Calculated properties

We ran rev-vdW-DF2 on Bi4STe4Se [Cm] and found that its formation energy is -0.3 eV/atom. When La4RuCu2Au [Pmm2] is calculated with PET-OMAD-S (machine-learned potential), the formation energy is -0.4 eV/atom.